Compound	Symmetry	Theory	Calculated smallest direct gap [eV]
As4S5	P21/m	PBE0-1/3	4.033